First-principles data

| Formula | Space group | Theory | Result |
|---|---|---|---|
| Na3DyBi2Se6 | C2/m | r2SCAN+rVV10 | hole effective mass at 4° from the a axis 0.29 m₀; mh* along b 0.81 m₀; hole eff. mass (4° from ab-plane normal) 1.5 m₀ |
| AlSiP3 | Pnma, No. 62 | r²SCAN | mh* along c 0.32 m₀; mh* along a 0.33 m₀; mh* along b 4.5 m₀ |
| Na2ErSbTe4 | P2/m, No. 10 | r2SCAN+rVV10 | hole effective mass at 10° from the a axis 0.16 m₀; hole eff. mass (10° from ab-plane normal) 0.78 m₀; mh* along b 0.84 m₀ |
| Cs2TcH9 | P-62m | r²SCAN | in-plane (ab) hole effective mass 25 m₀; mh* along c 11 m₀ |
| InAlSb2 | R3m | r2SCAN+rVV10 | in-plane (ab) hole effective mass 0.23 m₀; mh* along c 0.96 m₀ |
| CsLuP2S6 | P-1 | r2SCAN+rVV10 | hole effective mass at 12° from the a axis 1.5 m₀; hole eff. mass (19° from ab-plane normal) 2.8 m₀; hole mass mh at 16° off the b-axis 8.6 m₀ |
| C18H9F4NO2 | P-1, No. 2 | r2SCAN+rVV10 | hole mass mh at 6° off the b-axis 3.2 m₀; valence-band hole effective mass at an angle of 5° to c 14 m₀ |
| NiAlIO6 | P42nm, No. 102 | r²SCAN | in-plane (ab) hole effective mass 28 m₀; mh* along c 15 m₀ |